Simulation summary

Ba2BiTaO6 (P4/mmm), on the lattice of Sr2BiTaO6
functional: DFT (PBE)
density of states within about 0.2 eV of the Fermi energy: 0.095 states/eV per atom

NbC (P$\bar{6}$m2, #187)
functional: rSCAN
density of states within about 0.2 eV of the Fermi energy: 0.794 states/eV per atom
mean Fermi speed: 3.730 10⁵ m/s